formula  system  theory  ZPE shift of the forward reaction barrier, from the adsorbed state [eV]  ZPE(TS) − ZPE(separated reactants) [eV]  zero-point vibrational contribution to ΔE_ads in the pre-reaction state [eV]  ZPE(product) − ZPE(separated reactants) [eV]
H-covered Si(110)  reaction GeH2(g) + H* → GeH3* (insertion in a surface bond) at a surface Si atom, 1.25 nm² cell  r2SCAN+rVV10  -0.03  0.06  0.09  0.14